{"compound": "wurtzite-type Al0.67Sc0.33N(0001) capacitor with Rh-terminated RhAl(001) electrodes at zero bias", "system": "8 cation planes thick, ordered alloy with zigzag chains of the rarer cation, CsCl-type RhAl strained to fit the film, abrupt single-domain model, polarized from bottom to top, with one N moved from the film's outermost layer into the electrode at the bottom interface, one per 83 Å², neutral cell, planes counted from the interface that the polarization points away from", "method": "r²SCAN+rVV10", "remark": "not checked against measurements; the electrode is strained by up to 5.3%", "polar cation–anion offset (out of plane, cation plane no. 7) [angstrom]": 0.46, "polar cation–anion offset (out of plane, cation plane no. 8) [angstrom]": 0.49}
{"compound": "sapphire (Al2O3)", "system": "Ta atom occupying an Al lattice site, charge -3, spin 1/2, about C1 symmetry, nucleus: O with 3 Al at 1.80 to 2.10 Å and 1 Ta at 2.15 Å, 2.15 Å from the atom with the most spin", "method": "PBEsol on HSE06 geometries", "remark": "this charge is never the stable one", "Fermi contact hyperfine coupling a_iso of ¹⁷O [MHz]": -15.0, "axial component of the ¹⁷O hyperfine tensor, (A∥ − A_iso)/2 [MHz]": -6.76, "quadrupolar coupling constant χ of oxygen-17 [MHz]": 2.62, "N↑ − N↓ in the atom's Voronoi cell [electrons]": 0.059}
{"compound": "tetragonal HfSiO4", "space_group": "#141", "system": "Al atom occupying a Si lattice site adjacent to a B atom occupying a Si lattice site, charge -1, spin 1/2, about Cs symmetry, nucleus: B with 4 O at 1.45 to 1.62 Å, part of the defect, 1.62 Å from the atom with the most spin", "method": "r²SCAN on HSE06 geometries", "¹¹B nuclear quadrupole coupling eQV_zz/h [MHz]": 1.52, "N↑ − N↓ in the atom's Voronoi cell [electrons]": -0.017}
{"compound": "amorphous Ga2O3", "system": "O atom (neighbours Ga at 1.83 Å (which has 4 O), Ga at 1.89 Å (5 O), Ga at 2.01 Å (6 O)), defect-free quenched configuration #6, spectral broadening 1 eV, measured ZnO peak used as the energy calibration standard", "method": "LAK with a full core hole on r²SCAN geometries", "remark": "not checked against measurements; a learned potential made the glass", "oxygen K-edge photoabsorption cross section at peak 1 of 2 [Mb]": 1.25, "cross section at the 2nd of 2 maxima in the O K-edge NEXAFS [Mb]": 0.87}
{"compound": "Mo3Si", "space_group": "Pm-3n", "system": "Ir on Si's site", "method": "PBEsol on r²SCAN geometries", "remark": "not checked against measurements", "heat of solution of iridium (references: bulk Ir and bulk Si) [eV]": 1.26}
{"compound": "cubic Al3InAs4", "space_group": "#215", "system": "interstitial Pt atom, ordered alloy", "method": "DD-RSH-CAM", "remark": "a lower state may be missing; this method missed its lab check on levels", "zero-phonon transition energy for electron capture by the q = +1 defect [eV]": 1.84, "structural relaxation energy after a defect of charge +1 captures an electron [eV]": 0.42, "average phonon energy for electron capture in charge state +1 [meV]": 23, "HR factor S, lower limit (e⁻ capture, charge state +1)": 18.5, "classical barrier for electron capture by multiphonon emission at a center of charge +1 [eV]": 1.20, "vertical emission energy for radiative electron capture by the +1 state [eV]": 1.42}
{"compound": "amorphous gallium-zinc oxide (1:1 Ga:Zn)", "system": "Ga atom (bonded to 4 O; 3.17 Å from the defect) at interstitial H (charge +1; as a hydroxyl; nearest metals Ga at 2.4 Å, Zn at 2.6 Å, Zn at 2.9 Å, Ga at 3.2 Å and Zn at 3.2 Å)", "method": "LAK on r²SCAN geometries", "remark": "such values missed their lab check; a learned potential made the glass; includes a lasting rearrangement of the glass", "C_Q(⁷¹Ga) [MHz]": -14.6}
{"compound": "the first transition state in the aqueous cleavage of the Hf-O bond of Hf(OH)3-OHf(OH)3 (a cluster model of HfO2) by F⁻", "system": "3 further explicit waters, etchant at 1 mol/L, a path on which the metal first binds the new group; at this point: Hf-F forms", "method": "ωB97M-V/SMD//B3LYP-D4", "bond order (Wiberg) of the Hf–O linkage to the departing fragment": 0.45}
{"compound": "Cr-segregated Ru(0001)/3C-SiC(111) coincidence interface, Si-terminated", "system": "1 solute per 0.76 nm², 4:3 surface unit cell match, twist angle 30°, SiC strain 1.4% and 1.4%", "method": "r2SCAN", "remark": "not checked against measurements; an idealized interface, with no sites tried inside the SiC", "segregation energy at the most stable site, relative to a substitutional site in bulk Ru (negative = favorable segregation) [eV]": -0.38}
{"compound": "anatase TiO2", "system": "Al atom occupying a Ti lattice site, net magnetization 2 μB (q = +1), 1 μB (q = 0)", "method": "HISS", "remark": "the same atoms are lower as another defect; the carrier changes its orbital on the way; such barriers missed their lab check, and real ones can be far lower", "Marcus barrier height for electron trapping at the defect with charge +1 [eV]": 0.48}
{"compound": "surface step WCl5* + H* → WCl4* + HCl* on Si-terminated tetragonal WSi2(112) with 7.2 H per nm² already adsorbed", "system": "surface cell area 1.24 nm²", "method": "harmonic transition-state theory on RPBE//rev-vdW-DF2", "remark": "the layer rearranges into a higher form than its reference, and a lower one may exist; the barrier may be too low, as DFT didn't follow the whole path; DFT didn't follow the whole path; may be too fast, as any rise to the separated fragments isn't counted", "log10 of the forward rate constant in site⁻¹ s⁻¹ at 200 °C and unit coverages": -1.7, "log10 of the forward rate constant in site⁻¹ s⁻¹ at 300 °C and unit coverages": 0.9, "log10 of the forward rate constant in site⁻¹ s⁻¹ at 400 °C and unit coverages": 2.7}
{"compound": "m-ZrO2", "system": "Ga atom occupying a Zr lattice site adjacent to a Ti atom occupying a Zr lattice site, charge 0, spin 1/2, about C1 symmetry, nucleus: O with 1 Ga at 1.92 Å, 1 Ti at 2.02 Å and 1 Zr at 2.13 Å, 2.49 Å from the atom with the most spin", "method": "HSE06", "remark": "a lower, rearranged state exists", "site-projected net spin of p character (PAW sphere) [electrons]": 0.051}
{"compound": "β-Si3N4", "space_group": "#176", "system": "Mg atom occupying a Si lattice site adjacent to a Si-on-N antisite, at the N site with 3 Si neighbors (average distance 1.73 Å), spin moment 1 μB in the 0 charge state and 0 μB in the -1 charge state, with the 0 charge state in a metastable structure", "method": "HSE06", "remark": "it has rearranged away from the named sites; such barriers missed their lab check, and real ones can be far lower", "classical electron capture barrier at charge 0 from the configuration coordinate diagram [eV]": 0.56, "Marcus barrier height for electron trapping at the defect with charge 0 [eV]": 0.37, "Marcus barrier height for hole trapping at the defect with charge -1 [eV]": 1.48}
{"compound": "pristine aluminum (111) substrate", "system": "C atom (bonded to H, 2 C and Zr; one of 5 alike) of intact adsorbed ZrCp(NMe2)3, areal coverage of 0.91 per square nanometer", "method": "PBEsol ΔSCF on r²SCAN+rVV10 geometries", "remark": "not checked against measurements; partly dissociated, with a bond stretched by over 18%", "core-level C 1s binding-energy shift (relative to C bonded to H, 2 C and Zr in gaseous ZrCp(NMe2)3, after adding the adsorbate-free surface's work function) [eV]": -0.69}
{"compound": "amorphous indium-zinc oxide (1:2 In:Zn)", "system": "Zn atom (neighbours O at 1.90, 2.02 and 2.05 Å; H at 1.60 Å; nearest metal Zn at 2.92 Å; 1.6 Å from the defect) at interstitial H (charge -1; as H on metal; nearest metals Zn at 1.6 Å, In at 2.2 Å, Zn at 2.4 Å, In at 3.1 Å and Zn at 3.1 Å)", "method": "r2SCAN", "remark": "such values missed their lab check; a learned potential made the glass; usually not the lowest form at this charge", "electric quadrupole interaction constant C_Q(⁶⁷Zn) [MHz]": -23.6, "quadrupolar asymmetry parameter ηQ": 0.72}
{"compound": "HfO2", "space_group": "Pca21", "system": "F on O's site next to Ti on Hf's site, charge 0, spin 1/2, on the O site with 3 Hf at a mean 2.10 Å, about C1 symmetry, nucleus: Hf with 7 O at 2.04 to 2.24 Å, 3.9 Å from the atom with the most spin", "method": "PBEsol on HSE06 geometries", "remark": "the electron may be partly the host's own", "N↑ − N↓ in the atom's Voronoi cell [electrons]": 0.004}